First-principles data

DD-PBE0 on HSE06 geometries run on o-HfO₂ (Pca2₁), O–Ti complex (Oᵢ–Ti_Hf), charge -1, spin 1/2, about C1 symmetry, nucleus: Hf with 8 O at 2.05 to 2.39 Å, 4.37 Å from the atom with the most spin (remark: this charge is never the stable one; the electron may be partly the host's own) finished: net spin on the atom (in its Voronoi cell) = 0.011 electrons